LDA gives Te_Se (site 4 of 4) in trigonal ordered In0.75Ga0.25Se (P3m1) (1 of 16 replaced) (remark: doubtful: it includes the strain energy of another functional's geometry) a substitution energy of 0.56 eV.
MACE-MPA-0+D3(BJ) (machine-learned potential) gives In_Ti (site 2 of 2) in monoclinic KLaTi2O6 (Cm) (1 of 6 replaced) (remark: doubtful) a substitution energy of 6.09 eV.
MACE-MPA-0+D3(BJ) (machine-learned potential) gives Bi_Ge in orthorhombic ordered Ge0.5Si0.5O2 (C2221) (1 of 4 replaced) a substitution energy of 3.29 eV.
AM05 gives Zn substituting for Al (4-fold site) in a sheet of CuAl2S4 (1 in 8) (remark: doubtful: it includes the strain energy of another functional's geometry) a substitution energy of -0.21 eV.
GGA-PBE gives I_Te in cubic Ca3CTe (Pm-3m) (1 of 7 replaced) a substitution energy of 1.13 eV.
SevenNet-0 (machine-learned potential) gives P_O in monteponite (cadmium oxide) (1 of 16 replaced) a substitution energy of 3.14 eV.
SevenNet-l3i5 (machine-learned potential) predicts that F substituting for O (next to 2 Zr) in NbZrO4 (P-4m2) (1 in 16) has a substitution energy of 0.23 eV.
optB86b-vdW predicts that W substituting for Mo (site 1 of 2) in MoN (P63/mmc) (under -0.8% of biaxial strain in the (0001) plane, 1 in 16) (remark: doubtful: it includes the strain energy of another functional's geometry) has a substitution energy of 0.24 eV.
GGA-PBE gives Zn substituting for Al (11-fold site) in delta-Al3Ni2 (P-3m1) (1 in 18) a substitution energy of 0.80 eV.
GGA-PBEsol predicts that Al_Co in orthorhombic CoCuBC (Amm2) (1 of 8 replaced) has a substitution energy of 0.05 eV.
GGA-PBEsol gives Cl_Se (6-fold site) in a sheet of LiSbSe2 (1 of 16 replaced) (remark: doubtful) a substitution energy of -0.69 eV.
GGA-PBEsol gives I_S in a sheet of GeSSe (1 of 12 replaced) (remark: doubtful) a substitution energy of -0.58 eV.